{"formula": "manganese mononitride (MnN)", "sg": "I-4m2, tetragonal", "xc": "revPBE", "calculated band gap Eg [eV]": 0.00}
{"formula": "NiAs-type manganese antimonide", "xc": "DFT-PBE", "magnetic moment per atom [μ_B/atom]": 1.59, "experiment": "saturation moment per atom = 1.75 μB (NiAs type, extrapolated to 0 K)"}
{"formula": "silica (SiO2)", "sg": "Fd-3m, cubic", "case": "under an applied pressure of 1.5 GPa", "xc": "revPBE", "me* [m_0]": 1.61, "experiment": "SiO2 (amorphous): electron mass = 0.5 m_e (film, tunnelling effective mass, thermally grown thin oxide, Fowler-Nordheim tunnelling)"}
{"formula": "Pb2HfSnS6", "sg": "Pmm2, orthorhombic", "xc": "PET-OMat-S (machine-learned potential)", "formation energy per atom [eV atom⁻¹]": -0.67}